First-principles data

Al54Nb13W14O81 (P321) by r2SCAN → volume per atom 9.9 A^3/atom
CuIn3Si2 (C2/m) by r2SCAN → net magnetic moment μ 0.00 Bohr magnetons per atom